First-principles data

Formula; Case; Functional; Remark; Result
baddeleyite (zirconia); complex formed by a N substitutional on O and a N substitutional on O, charge +3, spin 1/2, on the O site with 3 Zr at a mean 2.09 Å and the O site with 3 Zr at a mean 2.09 Å, about C1 symmetry, nucleus: Zr with 5 O at 2.01 to 2.13 Å and 2 N at 2.30 to 2.36 Å, 2.3 Å from the atom with the most spin; DD-PBE0 on HSE06 geometries; -; "quadrupole coupling eQVzz/h of ⁹¹Zr 54.8 MHz; net spin on the atom (in its Voronoi cell) 0.079 electrons"
α-cristobalite SiO2(101) with 4.9 single silanols per nm²; "band of the Si-O stretch of OH bonded to Si (mixed with the motion of the slab's own bonds; bend of OH bonded to Si; the higher in wavenumber of 2 such; one mode per cell) at the reacting site after the step O-HfI3* + H → O-HfI2* + HI (earlier: HfI4 binds at O-H and loses I as HI), 1.6 nm² cell"; PBEsol; the product may have lower forms; mean length of the stretching bonds 1.629 Å
Cd_Al at the 180° domain wall parallel to (11-20) in hexagonal wurtzite AlN; the armchair inversion boundary, charge -1, one defect per 107 Å² of wall; PBEsol on r2SCAN+rVV10 geometries; "not checked against measurements; uncorrected for its images' field, which can attract the wall"; "binding energy to the wall (positive if they attract) 0.024 eV; size of its energy difference between the two domains 0.000 eV"
Ru(hfac)2(CO)2 adsorbed on Ru(0001) precovered with 15.7 Zn per nm²; 1.59 nm² cell, hfac: hexafluoroacetylacetonate; rev-vdW-DF2; this method missed its lab check on clean surfaces; adsorption energy (negative if bound) -0.45 eV
elementary step cyclo[C(CH2)CHCHCHCH]* → cyclo[C(CH)CHCHCHCH]* + H* on the Hf/N-terminated HfN(100) surface; -; rev-vdW-DF2; this method missed its lab check; "activation barrier from the adsorbed reactant 1.80 eV; energy of the transition state relative to the gas-phase reactant -1.47 eV"
NH2/OH/NH-terminated a-Si2N2O (1.7, 3.4 and 3.4 groups/nm², respectively); "etch step (*NH)(*O)SiF2 + HF(g) + H2O(g) → (*O)SiF3···*NH2 + H2O(g) (HF adding across the Si-N back bond, with H2O as the proton's relay; once the site has reacted with 1 HF), at the Si that starts bonded to F at 1.58, F at 1.60, O at 1.62 and N at 1.68 Å, 1.18 nm² cell"; rev-vdW-DF2//r2SCAN+rVV10; "not checked against measurements; one patch of a glass that a learned potential made; one site of one small amorphous model; the surface is metastable, as it has a lower form"; co-adsorption energy of both molecules before reaction (negative if bound) -1.63 eV
reaction IrCp(CO)2* → IrCp(CO)* + CO* on Ir(100); -; harmonic transition-state theory on RPBE//rev-vdW-DF2; "an adsorbate's ring lies on the surface, and has nearly left its metal; it probably has a faster way to split; no saddle, as the path falls straight to the products"; "log10 of the forward rate constant in s⁻¹ (200 °C) 11.6; log10 of the forward rate constant in s⁻¹ (300 °C) 11.8; log10 of the forward rate constant in s⁻¹ (400 °C) 12.0; log10 of the backward rate constant in s⁻¹ (300 °C, per site at unit coverages) 6.7"
1L MoS2 covered by amorphous Al2O3; "O atom (bonded to 3 Al at 1.81 to 1.92 Å; 2.6 Å from the defect's centre; 3.2 Å into the amorphous Al2O3 from the interface) at an O dangling bond (backed by two Al) with F in place of the O (charge 0; 2.0 Å into the amorphous Al2O3 from the interface) in a stack"; PBEsol ΔSCF on HSE06+D3(BJ) geometries; "atoms' shifts narrowly missed their lab check; one small model of the interface"; "core-level O 1s binding-energy shift (relative to the same atom without the defect) 0.14 eV; initial-state part of the O 1s shift (relative to the same atom without the defect) 0.13 eV; final-state (screening) part of the O 1s shift (relative to the same atom without the defect) 0.01 eV"
the reaction HI* → H* + I* on Mo(110) precovered with 1.1 PhMe per nm²; 1.75 nm² cell; optB88-vdW//rev-vdW-DF2; "the same calculation in rev-vdW-DF2 missed its lab check on clean surfaces' barriers; any barrier to entering the layer is left out"; energy of the transition state relative to the gas-phase reactant -0.79 eV
indium zinc oxide (amorphous, 1 In per 2 Zn); "Zn atom (bonded to 4 O; 3.22 Å from the defect) at interstitial H (charge -1; as H on metal; nearest metals Zn at 1.7 Å, In at 2.0 Å, Zn at 2.7 Å, In at 2.8 Å and Zn at 2.9 Å)"; LAK on r2SCAN geometries; "such values missed their lab check; a learned potential made the glass; usually not the lowest form at this charge; includes a lasting rearrangement of the glass"; quadrupole coupling C_Q of ⁶⁷Zn 20.7 MHz
vacuum-separated Hf0.5Zr0.5O2 (101) slab containing 6 cation planes and constructed from the tetragonal structure (space group P42/nmc); indexed on a 3.6 × 3.6 × 5.2 Å cell, Hf and Zr in alternate planes, with 2 H2O taken up on each face, doped with 1 Si for Hf per 45 Å² cell, dopants in the outermost cation layer at the face with the higher vacuum level before doping; r2SCAN+rVV10; "not checked against measurements; sensitive to the arrangement of H; the k-mesh can miss a band edge"; "ionisation energy (face with the higher vacuum level before doping) 6.65 eV; ionisation energy (face with the lower vacuum level before doping) 6.56 eV; electron affinity (face with the higher vacuum level before doping) 2.20 eV; electron affinity (face with the lower vacuum level before doping) 2.12 eV; computed band gap (counting any surface states) 4.45 eV"
antipolar orthorhombic (Pbca) HfO2 with Sn on 6.25% of the cation sites; clamped to the polar phase's (001) plane at +2% biaxial strain, in its own lowest orientation, one quasi-random Hf30Sn2O64 cell; PBEsol; not checked against measurements; energy relative to the polar Pca21 film -18.1 meV per formula unit